DFT results

We ran r2SCAN on HSE06 geometries on Ru on Si's site in 3C-SiC [F-43m] (3C polytype, charge +1, spin 1/2, about D2d symmetry, nucleus: Si with 4 C at 1.88 to 1.89 Å, 6.17 Å from the atom with the most spin, mean of 4 alike) (remark: the isotropic part lacks core polarization) and found that its isotropic ²⁹Si hyperfine coupling a is -1.95 MHz and its axial ²⁹Si hyperfine coupling b (A∥ = a + 2b) is -0.42 MHz.

When substitutional N on the As site at the As core of the undissociated 60° dislocation in GaAs [F4̄3m] (Burgers vector 1/2⟨110⟩, line along ⟨110⟩, glide plane (111), core structure: glide set, with a 5/7 ring and a single period, one defect per 16.0 Å of line) is calculated with DFT-r2SCAN (remark: this method missed its lab check in Si), the binding energy to the dislocation (positive if they attract, charge 0) is 1.12 eV.

When the reaction In(CH3)2* → InCH3* + CH3* (decomposition of an adsorbed fragment; the group's CH3 moves to a surface In atom that is bonded to its site, and its In atom bonds to a surface In atom that is bonded to its site) at two bonded surface atoms (In-CH3 and P-In(CH3)2) on otherwise clean (110)-oriented InP surface (1.47 nm² cell) is calculated with rev-vdW-DF2//r2SCAN+rVV10 (remark: not checked against measurements; the surface rearranged as it relaxed), the reaction energy is 0.04 eV.

When *Ta(CH₃O)₅(NH₃) → *Ta(CH₃OH)(CH₃O)₄(NH₂) on ε-TaN(101̄1) (N-terminated) is calculated with rev-vdW-DF2 (remark: the barrier may be too low, as DFT didn't follow the whole path; a much lower path may exist), the N-H distance in the transition state (breaking bond) is 1.52 Å, the O-H distance in the transition state (forming bond) is 1.08 Å, the magnitude of the transition state's imaginary frequency (rigid slab) is 336 cm-1, the net Bader charge on the adsorbate in the transition state is -0.33 e and the zero-point correction to the forward barrier is -0.15 eV.

We ran optB88-vdW//rev-vdW-DF2 on the reaction Al(N(CH3)2)2(Cp)* → Al(N(CH3)2)2* + (Cp)* on Al-terminated D023-ZrAl3(110) (remark: this method puts whole depositions too far uphill) and found that its reaction energy (each species adsorbed separately) is -0.15 eV.

When a freestanding 3.94-nm-thick (0001)-oriented thin film of Ti [P6₃/mmc] (17 atomic layers, 300 K, current along [1-100]) is calculated with DFT-r2SCAN (remark: not checked against measurements; magnetic here, unlike the bulk, perhaps spuriously; functionals differ widely on its moments), the ballistic conductance per width is 29.0 G₀/nm, the ballistic conductance per cross-sectional area is 0.570 ×10¹⁵ S/m², the ratio to the bulk's ballistic conductance per area is 0.959, the ratio to the bulk's conductivity (at the same constant relaxation time) is 0.889 and the share of the ballistic conductance in the majority spin channel is 53 %.

When the reaction HI* → H* + I* on Si-terminated PtSi(011) (axes b < a < c) precovered with 6.3 I per nm² (1.58 nm² cell) is calculated with rev-vdW-DF2 (remark: the surface itself rearranges), the I-H distance in the transition state (breaking bond) is 1.82 Å, the magnitude of the transition state's imaginary frequency (rigid slab) is 134 cm-1, the net Bader charge on the adsorbate in the transition state is 0.07 e and the zero-point correction to the forward barrier is -0.05 eV.

When CHOH on CH₂CHCH₂-precovered Ir(111) (2.9 CH₂CHCH₂/nm²) (1.03 nm² cell) is calculated with rev-vdW-DF2 (remark: this method missed its lab check on clean surfaces), the formation energy (against CH4(g), H2O(g) and H2(g)) is 1.19 eV and the change in adsorption energy from the clean surface (positive if weaker) is 0.26 eV.